First-principles data

When GaIn5N6 in P3m1, #156 is calculated with mBJ, the calculated max. energy gap near EF is 0.861 eV and the calculated energy gap between occupied and unoccupied states is 0.861 eV.
When Vac_Hf[0] in HfCdO3 in R3c, #161 (70-atom simulation cell) is calculated with PBEsol, the total spin magnetic moment of the cell is 4 Bohr magnetons and the maximum site-projected spin moment is 0.385 Bohr magnetons.
When La_Al[0] in AlCrLa2O6 in R-3, #148 (40-atom simulation cell) is calculated with PBE, the average outward displacement of the defect's nearest neighbors is 0.273 angstrom and the largest displacement of a host atom is 0.406 angstrom.
We ran PBEsol on the (001) surface of α-MoSi2 in I4/mmm (15.7 Å film) and found that its mean nearest-neighbor separation is 2.559 angstrom, its film thickness measured between the outermost atomic centers is 14.14 angstrom and its minimum atomic pair distance r_min is 2.503 angstrom.
We ran PBEsol on Ga_Mg in wurtzite MgO in P6_3mc, #186 (sublattice concentration 1/18) and found that its substitution energy E_sub is 3.05 eV.
When the CuNaSe (100) surface in P4/nmm, #129 (10.1 Å slab) is calculated with HSE06, the calculated minimum vertical band gap is 1.112 eV.
When I_Te (next to 3 Sb) in GeSb2Te4 in R3m, #160 (sublattice concentration 1/16) is calculated with r²SCAN+rVV10, the substitution energy E_sub is 0.16 eV.
We ran PBE on W_Ti (next to 2 C and 1 N) in Ti4CN in Cmmm, #65 (sublattice concentration 1/16) and found that its density of states within about 0.4 eV of the Fermi energy is 0.524 states/eV per atom.
We ran PBE on AlGaO3 in Cm, #8 and found that its heat of formation is -2.41 eV/atom.
We ran WC on VTiPb2O6 in P4/mmm, #123 (remark: doubtful: it includes the strain energy of another functional's geometry) and found that its heat of formation is -2.15 eV/atom.
When AlZr2P in Pmn2_1, #31 is calculated with PBEsol, the calculated density is 5.691 g/cm³, the mean nearest-neighbor separation is 2.580 angstrom, the lattice parameter along the a axis is 3.738 angstrom, the b is 7.053 angstrom, the lattice parameter c is 5.321 angstrom and the average distance from P to its 9 nearest neighbors is 2.709 angstrom.
When Fe3Ru in Imm2 is calculated with PBEsol, the calculated density is 10.33 g/cm³, the mean nearest-neighbor separation is 2.429 angstrom, the lattice parameter along the a axis is 2.527 angstrom, the b is 7.896 angstrom, the lattice parameter c is 4.328 angstrom and the average distance from Ru to its 12 nearest neighbors is 2.486 angstrom.